DFT results

Task: estimate the PET-OMAD-S (machine-learned potential) result for the (100) face of tetragonal Rb2PdH4 (I4/mmm, #139) (12.0 Å film).
Answer: surface formation energy 0.22 J m⁻²

Task: estimate the MS-B86bl result for the (100) face of tetragonal MgHg2Zn2Se5 (I-4m2, #119) (6.2 Å film) (remark: doubtful: it includes the strain energy of another functional's geometry).
Answer: surface formation energy 0.22 J m⁻²

Task: estimate the PET-MAD-S 1.6 (machine-learned potential) result for the (110) face of cubic MgZrIrAl (F-43m, #216) (6.8 Å film).
Answer: surface formation energy 1.30 J m⁻²

Task: estimate the MACE-MPA-0 (machine-learned potential) result for the (11-20) surface of In4AlP4Sb (Cm) (6.3 Å film).
Answer: surface formation energy 0.48 J m⁻²